| Crystal | Symmetry | Case | Method | Result | expt. |
|---|---|---|---|---|---|
| orthorhombic La2Ti2O7 | #36 | - | hybrid DFT (HSE06) | calculated minimum direct energy gap 4.61 eV | La2Ti2O7 (monoclinic perovskite, P21): band gap = 3.8 eV |
| delafossite CuAlO2 | #166 | - | DFT (r2SCAN) | heat of formation -2.3 eV per atom | - |
| BiTeI | #156 | (11-20) facet | r²SCAN+rVV10 | E_surf 0.5 J m⁻² | - |
| stannite-type Cu2CdSnTe4 | - | - | HSE06+D3 | heat of formation -0.2 eV per atom | - |
| Rh4Ir2AsP2 | #107 | - | DFT-PBEsol | heat of formation -0.5 eV per atom | - |
| CaAuSi | #187 | (0001) facet | DFT (r2SCAN) | vacuum work function 2.0 eV | - |
| Ag(100)\|MgO\|NiO at −0.8% strain | - | - | PBE+U | workfunction 3.70 eV; ordering energy 64.8 meV; film force per unit width -1.25 N/m; work of separation 0.327 J m⁻² | - |
| SiO(SO4) | #15 | - | DFT (r2SCAN) | heat of formation -1.9 eV per atom | - |